Computed values

| compound | symmetry | theory | result |
|---|---|---|---|
| potassium silicide KSi | P-43n | the study of doping limits (r2SCAN, against HSE06's band edges) | p-type pinning energy relative to the VBM -0.07 eV; n-type doping limit (E_CBM − EF) 0.10 eV; doping limit (lesser of n-type and p-type) -0.07 eV |
| wurtzite InAs | P63mc | the study of doping limits (r2SCAN+rVV10, against HSE06's band edges) | p-type pinning energy relative to the VBM -0.78 eV; n-type doping limit (E_CBM − EF) -1.16 eV |
| BP | P42/mnm | the study of doping limits (r2SCAN+rVV10, against HSE06's band edges) | p-type pinning energy relative to the VBM -0.99 eV; n-type doping limit (E_CBM − EF) -1.43 eV |
| Ga3InO3N2 | P63/mmc | the study of doping limits (r2SCAN, against HSE06's band edges) | p-type pinning energy relative to the VBM 2.62 eV; n-type doping limit (E_CBM − EF) -0.60 eV |
| Zn4PSe2I | I-42m | the study of doping limits (r2SCAN, against HSE06's band edges) | p-type pinning energy relative to the VBM 0.81 eV; n-type doping limit (E_CBM − EF) 0.94 eV; doping limit (lesser of n-type and p-type) 0.81 eV |
| Al2Si34C35O | Pmm2 | the study of doping limits (r2SCAN, against HSE06's band edges) | p-type pinning energy relative to the VBM 0.76 eV; n-type doping limit (E_CBM − EF) 0.90 eV; doping limit (lesser of n-type and p-type) 0.76 eV |
| rubidium lead bromide Rb2PbBr4 | Pbca | the study of doping limits (r2SCAN+rVV10, against HSE06's band edges) | p-type pinning energy relative to the VBM 0.10 eV; n-type doping limit (E_CBM − EF) 0.79 eV |
| HgIn2Se3S | R-3m | the study of doping limits (r2SCAN+rVV10, against HSE06's band edges) | p-type pinning energy relative to the VBM 0.82 eV; n-type doping limit (E_CBM − EF) -0.99 eV |
| SnSiO4 | I41/amd | the study of doping limits (r2SCAN, against HSE06's band edges) | p-type pinning energy relative to the VBM 1.67 eV; n-type doping limit (E_CBM − EF) -1.06 eV |
| rubidium magnesium phosphide RbMgP | P4/nmm | the study of doping limits (r2SCAN, against HSE06's band edges) | p-type pinning energy relative to the VBM -0.27 eV; n-type doping limit (E_CBM − EF) 0.04 eV; higher of the two doping limits, each measured into the gap from its band edge 0.04 eV |
| NiSi3P4 | I-42m | the study of doping limits (r2SCAN, against HSE06's band edges) | p-type pinning energy relative to the VBM -0.93 eV; n-type doping limit (E_CBM − EF) -0.24 eV |
| magnesium zinc selenide MgZnSe2 | P-4m2 | the study of doping limits (r2SCAN, against HSE06's band edges) | p-type pinning energy relative to the VBM 0.04 eV; n-type doping limit (E_CBM − EF) -0.21 eV; higher of the two doping limits, each measured into the gap from its band edge 0.04 eV |